compound & space group & case & method & remark & result \\
\hline
monoclinic HfO2 & P21/c & In on Hf's site next to Lu on Hf's site, charge -1, spin 1/2, about C1 symmetry, nucleus: O with 1 Hf at 2.10 Å, 1 Lu at 2.23 Å and 1 In at 2.28 Å, with the most spin & HSE06 & this charge is never the stable one & a_iso(¹⁷O) -42.9 MHz; axial component of the ¹⁷O hyperfine tensor, (A∥ − A_iso)/2 -124 MHz; oxygen-17 quadrupole coupling constant (QCC) -14.9 MHz; quadrupolar asymmetry parameter η_Q 0.13; net spin within the atom's Voronoi cell 0.843 electrons; s-projected spin magnetization within the atom's PAW sphere 0.011 electrons \\
monoclinic O2Zr & P21/c, #14 & Mg–H defect pair (Mg_Zr–H_i), charge 0, spin 1/2, about C1 symmetry, nucleus: O with 1 Mg at 2.12 Å and 3 Zr at 2.15 to 2.26 Å, 2.61 Å from the atom with the most spin & PBEsol on HSE06 geometries & this charge is never the stable one & a_iso(¹⁷O) -3.18 MHz; axial component of the ¹⁷O hyperfine tensor, (A∥ − A_iso)/2 -6.63 MHz; net spin within the atom's Voronoi cell 0.041 electrons \\
sapphire (Al2O3) & - & Hf–O defect pair (Hf_Al–O_i), charge +2, spin 1/2, about C1 symmetry, nucleus: O with 4 Al at 1.88 to 2.08 Å and 1 O at 2.16 Å, 2.16 Å from the atom with the most spin & HSE06 & - & a_iso(¹⁷O) -40.4 MHz; axial component of the ¹⁷O hyperfine tensor, (A∥ − A_iso)/2 -41.9 MHz; oxygen-17 quadrupole coupling constant (QCC) -1.88 MHz; quadrupolar asymmetry parameter η_Q 0.17; net spin within the atom's Voronoi cell 0.244 electrons; s-projected spin magnetization within the atom's PAW sphere 0.007 electrons \\
β-Ga2O3 & - & Ca–Zr defect pair (Ca_Ga–Zr_Ga), charge +1, spin 1/2, on the Ga site with 6 O at a mean 2.00 Å and the Ga site with 6 O at a mean 2.00 Å, about C1 symmetry, nucleus: O with 2 Ga at 1.91 to 2.07 Å and 1 Ca at 2.29 Å, with the most spin & PBEsol on HSE06 geometries & - & a_iso(¹⁷O) -24.5 MHz; axial component of the ¹⁷O hyperfine tensor, (A∥ − A_iso)/2 -76.3 MHz; oxygen-17 quadrupole coupling constant (QCC) -7.03 MHz; net spin within the atom's Voronoi cell 0.521 electrons \\